Calculated properties

formula; symmetry; system; theory; DOS within ~0.2 eV of E_F [states/eV per atom]; mean carrier speed at the Fermi energy [10⁵ m/s]; relative enthalpy ΔH vs. the Pnnm polymorph [meV atom⁻¹]
BeSe2; #12; at 2 GPa; PBEsol+D3; 0.202; 4.598; 97.14